Simulation summary

- LaLuO2S (P3m1), Ca substituting for La, under +1.5% of biaxial strain in the (0001) plane (on the ordered crystal's own axes), 1 in 7: HSEsol computed maximum gap around the Fermi energy 3.046 eV, computed energy gap between occupied and unoccupied states 0.000 eV, total spin moment ms of the cell 1 μ_B, largest atomic spin magnetic moment 0.246 μ_B
- Sn₃SiC₄ (P4̄3m): HSE06 computed maximum gap around the Fermi energy 2.387 eV, computed energy gap between occupied and unoccupied states 2.387 eV
- Cd₃Zn₅S₈ (P3m1), Al dopant on a Zn site (site 1 of 5), 1 out of 15: PBEsol computed maximum gap around the Fermi energy 0.929 eV, computed energy gap between occupied and unoccupied states 0.000 eV
- SnSi₂O₆ (C2), vanadium dopant on a Sn site, 1 out of 4: HSE03 (remark: doubtful) computed maximum gap around the Fermi energy 2.623 eV